Calculated properties

PBEsol+D3 predicts that SnZnS2 in P3m1 has a volume of 22.3 Å³ per atom.